Computed values

* V5Te8 [C2/m, No. 12], (20-1) surface plane, terminated by half a layer of V, with Te beneath: r2SCAN+rVV10 surface energy 0.63 J/m2
* ordered SrSe0.5S0.5 [P4/mmm, No. 123], (110) surface plane, Sr2SeS-terminated, with Sr2SeS beneath: r2SCAN+rVV10 surface energy 0.53 J/m2
* Nb2VO6 [P4_2/mnm, No. 136], (100) surface plane, terminated by 3 O, with Nb2V beneath: DFT (r2SCAN) surface energy 1.22 J/m2
* CaYCuSe2S [Cmcm, No. 63], (010) surface plane, Ca-terminated, with 2 Se beneath: DFT (r2SCAN) surface energy 0.60 J/m2
* corundum-type In2O3 [R-3c], (0001) surface, ending in In over 3 O: DFT (r2SCAN) surface energy 1.36 J/m2
* ordered HgTe0.2Se0.8 [P3m1, No. 156], (11-20) surface plane, Hg5TeSe4-terminated, with Hg5TeSe4 beneath: r2SCAN+rVV10 surface energy 0.24 J/m2
* Rb2AgAsS4 [P-1], (10-1) surface, ending in Ag over Rb2S2: r2SCAN+rVV10 surface energy 0.26 J/m2
* SrPt2S4 [P2_1/m, No. 11], (001) surface plane, terminated by half a layer of Sr2S2, with S beneath: DFT (r2SCAN) surface energy 0.60 J/m2
* Ba3P4 [Fdd2], (100) surface, ending in P over P and Ba: r2SCAN+rVV10 surface energy 0.58 J/m2
* KZnSb [P6_3/mmc, No. 194], (10-10) surface plane, terminated by Zn (out of ZnSb), with Sb (out of ZnSb) and 2 K beneath: r2SCAN+rVV10 surface energy 0.67 J/m2
* ErAsTe [Pnma, No. 62], (101) surface plane, ErTe-terminated, with Te beneath: DFT (r2SCAN) surface energy 0.67 J/m2
* BaTe2O6 [Cmcm, No. 63], (110) surface plane, terminated by O (out of BaO), with Te, 2 O, Ba (out of BaO) and 2 O beneath: DFT (r2SCAN) surface energy 0.60 J/m2
* Co3Cr4(PO4)6 [P-1], (001) surface, ending in O over Cr, O and P: r2SCAN+U surface energy 0.82 J/m2
* ordered CdGeAs0.5P1.5 [C2, No. 5], (100) surface plane, terminated by half a layer of P, with CdGe beneath: DFT (r2SCAN) surface energy 0.81 J/m2
* RuP [Pnma], (001) surface, ending in P over Ru: DFT (r2SCAN) surface energy 1.89 J/m2
* Sr2Ca(BO3)2 [C2/m, No. 12], (20-1) surface plane, O-terminated, with B beneath: DFT (r2SCAN) surface energy 0.81 J/m2
* LaNi [Cmcm], (010) surface, ending in La over Ni: DFT (r2SCAN) surface energy 0.60 J/m2
* Ba2ScInS5 [Cmc2_1, No. 36], (010) surface plane, S-terminated, with InS beneath: r2SCAN+rVV10 surface energy 0.59 J/m2
* Gd3RuO7 [Cmcm], (101) surface, ending in half a plane of O over O and O: DFT (r2SCAN) surface energy 1.18 J/m2
* MgHf2O5 [Cmcm, No. 63], (001) surface plane, terminated by half a layer of MgO, with O beneath: DFT (r2SCAN) surface energy 1.24 J/m2
* Ba2TaN3 [C2/c], (010) surface, ending in 2 Ba over 2 N, 2 Ba and 2 N: DFT (r2SCAN) surface energy 0.53 J/m2
* AgInO(SO4) [C2/c], (100) surface, ending in O over O and AgInOS: DFT (r2SCAN) surface energy 0.26 J/m2
* La3FeSiS7 [P6_3, No. 173], (11-20) surface plane, La-terminated, with La and S beneath: DFT (r2SCAN) surface energy 0.86 J/m2
* Ba8CuIn2 [C2/m], (010) surface, ending in Ba8CuIn2 over Ba8CuIn2: DFT (r2SCAN) surface energy 0.42 J/m2